Simulation summary

## triclinic Ge$_2$Te$_3$ (P1)
G0W0 with spin-orbit coupling results
calculated energy band gap: 2.0 eV

## orthorhombic Ir$_2$Ga (Pnma)
r²SCAN results
modulus of elasticity in shear: 107 GPa
tensile modulus: 285 GPa